Calculated properties

A surface Ta atom (bonded to 3 N, and to N and F of the adsorbate; 0.3 Å above the adsorbate-free surface's top heavy atom) beside reacted NF3 (split into N (on Ta) and 3 × F (on Ta)) on adsorbate-free cubic-phase TaN(100) with structural distortion (coverage 0.65 per nm²) was studied in r2SCAN ΔSCF on r2SCAN+rVV10 geometries (remark: its lab check passed, but had no case like this; the thin slab distorts; the surface is metastable, as it has a lower form; the slab is probably too thin, so it may be 0.4 eV off; its calibration, in a metal, may not carry over; other products may be lower), where its core-level Ta 4f7/2 binding energy (from the Fermi level, calibrated to one measured line) equals 25.01 eV. Within PBEsol ΔSCF on r2SCAN+rVV10 geometries, a surface Ta atom (bonded to H and 10 Ta; level with the adsorbate-free surface's top heavy atom; one of 2 alike) beside reacted HCl (split into Cl (on Ta) and H (on Ta)) on bare Ta(110) surface (coverage 0.81 per nm²) (remark: other products may be lower) is found to have a core-level Ta 4f7/2 binding energy (from the Fermi level, calibrated to one measured line) of 21.90 eV and a core-level Ta 4f7/2 binding-energy shift (relative to the substrate's own line) of 0.34 eV. A Ta atom (bonded to 5 F, and to O of the surface) of intact adsorbed TaF5 on hydroxyl-terminated α-Al2O3(0001) at a bridging OH coverage of 15.3 nm⁻² (coverage 0.73 per nm²) was studied in HSE06 ΔSCF on r2SCAN+rVV10 geometries (remark: its lab check passed, but had no case like this; its calibration, in a metal, may not carry over; a bond of the surface opens; less sure, as electrons probably drifted into a level that the hole pulls down; less sure for a transition metal in a compound), where its core-level Ta 4f7/2 binding energy (from the vacuum level of the adsorbate-free surface, calibrated to one measured line) equals 32.97 eV.